DFT results

When YPtAu (I4mm) is calculated with r²SCAN, the spectral width of the indefinite-permittivity range is 0.00 eV and the average interband ε₂ between 800 and 2500 nm is 20.
We ran r²SCAN on Y5CoRh4 (P4/mmm) and found that its spectral width of the indefinite-permittivity range is 0.00 eV and its average interband ε₂ between 800 and 2500 nm is 37.
When Sc4Pd2AuGa (R-3m) is calculated with r²SCAN, the spectral width of the indefinite-permittivity range is 0.00 eV and the average interband ε₂ between 800 and 2500 nm is 26.
We ran r²SCAN on Zr3Ni8Cu (R3m) and found that its spectral width of the indefinite-permittivity range is 0.00 eV and its average interband ε₂ between 800 and 2500 nm is 58.
We ran r²SCAN on Ca2InSn (P4/mmm) and found that its spectral width of the indefinite-permittivity range is 0.00 eV and its average interband ε₂ between 800 and 2500 nm is 34.
When Nb2Ni3Si (P63/mmc) is calculated with r²SCAN, the spectral width of the indefinite-permittivity range is 0.00 eV and the average interband ε₂ between 800 and 2500 nm is 48.
We ran r²SCAN on Gd5Mg3 (P4/mmm) and found that its spectral width of the indefinite-permittivity range is 0.00 eV and its average interband ε₂ between 800 and 2500 nm is 28.
When CaSc2MgZn4 (R-3m) is calculated with r²SCAN, the spectral width of the indefinite-permittivity range is 0.00 eV and the average interband ε₂ between 800 and 2500 nm is 26.